* tetragonal Ga3NbCr4 in I4/mmm: PBEsol cell volume per atom 13.6 Å^3/atom
* C7H9N in Fdd2: vdW-DF-cx (remark: doubtful: it includes the strain energy of another functional's geometry) heat of formation 0.00 eV atom⁻¹
* trigonal Ti2ZrCa3O9 in P-3m1: PBEsol frequency of the lowest Γ-point optical mode (negative values denote imaginary frequencies) -191.7 cm^-1, mean clamped-ion dielectric constant 5.513, orientationally averaged refractive index in the long-wavelength limit 2.348, birefringence Δn (n_e − n_o) -0.020
* cubic HfO2 (hafnium dioxide) in Pa-3: PBEsol m_e* 0.64 m_0
* trigonal FeRuSrO6 in P-31c, (0001) plane strained biaxially by -4.5%: HSE06 calculated VBM–CBM gap 1.81 eV
* rock-salt HfN in Fm-3m, +2.4% uniaxial strain along [111], other dimensions held: HSE06 density of states within about 0.2 eV of the Fermi energy 0.269 states/eV per atom, average v_F 12.04 10⁵ m/s, strain-induced change in total energy 9.287 meV atom⁻¹, longitudinal stress in uniaxial tension (+) or compression (−) 10.31 GPa
* cubic CdCu7 in Fm-3m, +1.5% [001] uniaxial strain: HSE06 density of states within about 0.2 eV of the Fermi energy 0.233 states/eV per atom
* Ta3Co2Mo4 in P-3m1: HSE06 heat of formation 0.15 eV atom⁻¹
* orthorhombic ZnCo2Sc2 in Immm: AM05 density of states within about 0.2 eV of the Fermi energy 0.731 states/eV per atom
* trigonal AlNaSe2 in P-3m1: PBEsol+D3(BJ) calculated VBM–CBM gap 1.99 eV
* cubic Cu3P (cuprous phosphide) in Pm-3m: HSE06 calculated density 4.304 g cm⁻³, average nearest-neighbor distance 2.203 Å, lattice constant a 4.406 Å, mean distance d_avg of the 6 nearest atoms from the P site 2.203 Å; vs lab value: Cu3P (P63cm): density = 7.15 g/cm³
* RbKLu2P2O in I4mm: r²SCAN cell volume per atom 24.8 Å^3/atom
* CsPH in C2/m: r²SCAN incompressibility 12 GPa
* rhombohedral AgPO3 (silver metaphosphate) in R-3: PET-OMat-S (machine-learned potential) frequency of the lowest Γ-point optical mode (negative values denote imaginary frequencies) 83.29 cm^-1
* tetragonal NbTiBa2O6 in P4/mmm: N12 density of states within about 0.2 eV of the Fermi energy 0.231 states/eV per atom
* rhombohedral TlBa2SbO6 in R-3: PET-OMAD-S (machine-learned potential) frequency of the lowest Γ-point optical mode (negative values denote imaginary frequencies) 37.55 cm^-1
* AlGaB4 in Immm: SevenNet-l3i5 (machine-learned potential) cell volume per atom 9.0 Å^3/atom
* Co5Mo3 in P4/mmm: PET-OMat-S (machine-learned potential) cell volume per atom 12.6 Å^3/atom
* hexagonal GaNb4C3 in P63/mmc: PET-MAD-S 1.6 (machine-learned potential) (remark: without LO-TO splitting) top zone-centre optical mode 591 cm^-1
* BaMn2F6 in P-31m: mBJ magnetic moment per atom 1.11 μ_B/atom
* TiTa2W4 in C2/m: r²SCAN heat of formation -0.04 eV atom⁻¹
* monoclinic C8H7NS2 in P21: HSE06+D3 d_avg (S site to first-shell neighbours) 1.629 Å
* cubic VMnSrBaO6 in F-43m: optB88-vdW density of states within about 0.2 eV of the Fermi energy 0.222 states/eV per atom, electron spin polarization in an energy window around E_F -63.08 %, largest on-site spin moment 2.168 μB
* rhombohedral Pb2RuCaO6 in R-3, uniaxial ε_[1-100] = +4.5%, ε_⊥ = 0: HSE06 calculated VBM–CBM gap 0.00 eV